First-principles data

Crystal, System, Functional, Remark, Result
amorphous In-Ga-Zn-O (In:Ga:Zn = 1:3:2), "In atom (bonded to 6 O at 2.08 to 2.25 Å), defect-free, quenched sample 7", r2SCAN meta-GGA, "such values missed their lab check, which had only other elements; a learned potential made the glass", quadrupole coupling C_Q of ¹¹⁵In 190 MHz; field-gradient asymmetry η 0.62
amorphous form of InGaZnO4, "In atom (bonded to 6 O; 3.18 Å from the defect) at interstitial H (charge -1; as a hydroxyl; nearest metals Ga at 2.6 Å, Zn at 2.6 Å, Zn at 2.8 Å, In at 2.9 Å and In at 3.1 Å)", LAK on r2SCAN geometries, "such values missed their lab check, which had only other elements; a learned potential made the glass; metals trap two of the electrons, and in HSE06 such forms are almost never as stable as charge +1", quadrupole coupling C_Q of ¹¹⁵In 122 MHz
amorphous In-Zn mixed oxide with a molar In-to-Zn ratio of 1:1, "In atom (bonded to 5 O; 3.34 Å from the defect) at interstitial H (charge -1; as a hydroxyl; nearest metals In at 2.3 Å, In at 2.7 Å, Zn at 2.8 Å, In at 2.8 Å and Zn at 3.0 Å)", HSE06 on r2SCAN geometries, "such values missed their lab check, which had only other elements; a learned potential made the glass; it may ionize in a larger cell; metals trap two of the electrons, and in HSE06 such forms are almost never as stable as charge +1; includes a lasting rearrangement of the glass", quadrupole coupling C_Q of ¹¹⁵In 234 MHz
amorphous In-Ga mixed oxide with a molar In-to-Ga ratio of 3:1, "In atom (bonded to 6 O; 3.84 Å from the defect) at interstitial H (charge -1; as H on metal; nearest metals Ga at 1.5 Å, In at 2.3 Å, In at 2.5 Å, In at 3.3 Å and Ga at 3.4 Å)", LAK on r2SCAN geometries, "such values missed their lab check, which had only other elements; a learned potential made the glass; usually not the lowest form at this charge; includes a lasting rearrangement of the glass", quadrupole coupling C_Q of ¹¹⁵In -129 MHz
amorphous In-Zn mixed oxide with a molar In-to-Zn ratio of 1:3, "In atom (bonded to 5 O; 3.80 Å from the defect) at an O vacancy holding one H (charge -1; as H on metal; the missing O was bonded to 1 In and 3 Zn; nearest metals Zn at 1.5 Å, Zn at 2.0 Å, Zn at 2.1 Å, In at 2.1 Å and In at 3.5 Å)", r2SCAN meta-GGA, "such values missed their lab check, which had only other elements; a learned potential made the glass; it may ionize in a larger cell; metals trap two of the electrons, and in HSE06 such forms are almost never as stable as charge +1", quadrupole coupling C_Q of ¹¹⁵In 228 MHz; field-gradient asymmetry η 0.89
amorphous In-Zn mixed oxide with a molar In-to-Zn ratio of 1:5, "In atom (neighbours O at 2.12, 2.16, 2.19 and 2.32 Å; H at 1.82 Å; nearest metal Zn at 3.06 Å; 1.82 Å from the defect) at an O vacancy holding one H (charge +1; as H on metal; the missing O was bonded to 3 In; nearest metals In at 2.1 Å, In at 2.2 Å, In at 2.9 Å, In at 3.5 Å and Zn at 3.6 Å)", r2SCAN meta-GGA, "such values missed their lab check, which had only other elements; a learned potential made the glass", quadrupole coupling C_Q of ¹¹⁵In 288 MHz; field-gradient asymmetry η 0.68
amorphous In-Ga-Zn-O (In:Ga:Zn = 3:1:2), "In atom (bonded to 5 O; 2.57 Å from the defect) at interstitial H (charge +1; as a hydroxyl; nearest metals Zn at 2.3 Å, Zn at 2.3 Å, In at 2.6 Å, In at 2.9 Å and In at 3.0 Å)", r2SCAN meta-GGA, "such values missed their lab check, which had only other elements; a learned potential made the glass", quadrupole coupling C_Q of ¹¹⁵In 258 MHz; field-gradient asymmetry η 0.34
amorphous In-Ga-Zn-O (In:Ga:Zn = 4:1:1), "In atom (bonded to 5 O and 1 H; to 6 O without the defect; 2.20 Å from the defect) at an O vacancy holding one H (charge +1; as H on metal; the missing O was bonded to 2 In, 1 Ga and 1 Zn; nearest metals In at 2.1 Å, Ga at 2.1 Å, In at 2.2 Å, Zn at 2.4 Å and Zn at 3.4 Å)", LAK on r2SCAN geometries, "such values missed their lab check, which had only other elements; a learned potential made the glass", quadrupole coupling C_Q of ¹¹⁵In -261 MHz
amorphous In-Ga-Zn-O (In:Ga:Zn = 1:1:4), "In atom (bonded to 5 O at 2.00 to 2.29 Å), defect-free, quenched sample 3", r2SCAN with semicore states, "such values missed their lab check, which had only other elements; a learned potential made the glass", quadrupole coupling C_Q of ¹¹⁵In -201 MHz
amorphous In-Ga-Zn-O (In:Ga:Zn = 2:1:1), "In atom (bonded to 5 O; 3.78 Å from the defect) at an O vacancy holding one H (charge -1; as H on metal; the missing O was bonded to 1 Ga and 2 Zn; nearest metals Zn at 1.6 Å, Ga at 1.6 Å, Zn at 2.2 Å, Zn at 2.6 Å and In at 3.3 Å)", HSE06 on r2SCAN geometries, "such values missed their lab check, which had only other elements; a learned potential made the glass; the structure isn't a minimum in HSE06; it may ionize in a larger cell; metals trap two of the electrons, and in HSE06 such forms are almost never as stable as charge +1", quadrupole coupling C_Q of ¹¹⁵In 249 MHz
amorphous In-Ga-Zn oxide (In:Ga:Zn = 10:1:1), "In atom (bonded to 5 O at 2.08 to 2.25 Å), defect-free, quenched sample 1", LAK on r2SCAN geometries, "such values missed their lab check, which had only other elements; a learned potential made the glass", quadrupole coupling C_Q of ¹¹⁵In 229 MHz
amorphous form of In2O3, "In atom (bonded to 5 O; 3.04 Å from the defect) at interstitial H (charge -1; as a hydroxyl; nearest metals In at 2.7 Å, In at 2.8 Å, In at 2.9 Å, In at 3.0 Å and In at 3.1 Å)", LAK on r2SCAN geometries, "such values missed their lab check, which had only other elements; a learned potential made the glass; it may ionize in a larger cell; metals trap two of the electrons, and in HSE06 such forms are almost never as stable as charge +1; the sign means little, as η is near 1", quadrupole coupling C_Q of ¹¹⁵In -138 MHz